Computed values

Task: estimate the r²SCAN result for CdSiAsP in I212121.
Answer: formation energy -0.2 eV/atom

Task: estimate the r²SCAN result for Lu5GeS5 in C2/m.
Answer: formation energy -2.1 eV/atom